Compound	Symmetry	Case	Functional	Remark	CBM effective mass [m_e]
cubic RbBaHgBi	F-43m	-	PBEsol	-	0.16
monoclinic ordered Cd0.4Hg0.4Zn0.2Se0.8S0.2	Cm	-	r2SCAN	-	0.05
orthorhombic ordered RbMg0.5Zn0.5AuTe2	C222	-	OFR2	-	0.27
Lu2NbVO8	C2	-	MS-PBEl	-	2.90
orthorhombic Na2NiSe2	Cmc2_1	-	PBEsol	-	0.60
trigonal H2P2ZrO6	P-3	2D form, 2-layer-thick film	rVV10	-	0.97
triclinic ordered ReS0.5Te1.5	P-1	2D form, 1L	r²SCAN+D3(BJ)	doubtful: the result may have an error that comes from the set-up or the analysis	2.30
tetragonal SrCu2SiS4	I-42m	-	PBEsol	doubtful	0.50
Li9Sb2As	Immm	-	r2SCAN	-	0.37
Rb2InGaAs2O	Cm	-	r²SCAN+D3(BJ)	doubtful	0.18
orthorhombic ordered Ba0.5Ca0.5TiO3	Pmm2	-	HSE06	-	0.73
monoclinic Sn2PtS6	C2/m	-	rev-vdW-DF2	-	0.47